DFT results

[HSE06 on r2SCAN geometries] amorphous InGaZnO4 (cooled at 270 K/ps), O atom (bonded to 1 In and 3 Zn; 3.60 Å from the defect) at interstitial H (charge -1; as H on metal; nearest metals Zn at 1.6 Å, Ga at 2.4 Å, Ga at 2.6 Å, Zn at 3.3 Å and Zn at 3.4 Å) (remark: such values missed their lab check; a learned potential made the glass; usually not the lowest form at this charge; includes a lasting rearrangement of the glass): C_Q(¹⁷O) = 1.94 MHz